Simulation summary

GGA-PBEsol run on a 6-atom Al cluster on bare RuO2(110), lowest flat-lying form (remark: the slab's magnetism may be an artefact) finished: shortest Al-Al distance in the cluster = 2.55 Å, min. distance to a surface oxygen atom = 1.78 Å, Bader net charge on the supported cluster (positive = electron-deficient) = 7.24 e, Hirshfeld-partitioned net spin moment on the supported cluster = 0.0 Bohr magnetons, cluster/support interaction energy with the isolated cluster kept at its adsorbed geometry (positive for attraction) = 17.94 eV